Simulation summary

Crystal & Symmetry & Case & Functional & Result \\
\hline
Cd4BeSe5 & I-4 & V on Cd's site & r2SCAN+rVV10 with HSE06 band edges & unpaired electrons (charge +1) 2; unpaired electrons (charge 0) 3 \\
zincblende ZnS & - & vacancy-assisted diffusion of substitutional aluminum on zinc sites, singly negative & DFT (r2SCAN) & migration barrier (in all three dimensions) 1.51 eV; top of the highest hop in which the guest moves 1.51 eV \\